r2SCAN run on ordered In₀.₇₅Al₀.₂₅As(001) surface [I-42m, No. 121] finished: surface energy per unit area = 0.82 J/m²
r2SCAN run on MgPt₂Al(221) surface [Fm-3m, No. 225] finished: surface energy per unit area = 1.34 J/m²
r2SCAN run on Nb₂InC MAX phase(10-10) surface [P6₃/mmc, No. 194] finished: surface energy per unit area = 1.82 J/m²
r2SCAN run on LaMg₄Cu₂(310) surface [P4₂/mnm, No. 136] finished: surface energy per unit area = 0.98 J/m²
r2SCAN run on MgNiIn(11-24) surface [P6₃/mmc, No. 194], spin polarisation off (remark: perhaps lowered by a distortion) finished: surface energy per unit area = 0.94 J/m²
r²SCAN+rVV10 run on beta-Al2TiO5 [Cmcm], (011) surface finished: surface energy per unit area = 1.17 J/m²
r2SCAN run on V₂₀FeSi₄C₇(221) surface [Cmm2, No. 35] finished: surface energy per unit area = 2.76 J/m²
r2SCAN run on α-BaZn2As2 [Pnma], (101) surface (remark: may be polar) finished: surface energy per unit area = 0.71 J/m²